Calculated properties

According to vdW-DF-C09, Ag5Zn3 (Amm2) (remark: doubtful: the cell and its end members may not have kept one structure) has an energy of mixing from Zn and Ag in the P63/mmc structure of -76.78 meV/atom.
At the PBEsol level, Ag3Zn (Imm2) (remark: doubtful: the cell and its end members may not have kept one structure) shows an energy of mixing from Zn and Ag in the P63/mmc structure of -40.78 meV/atom.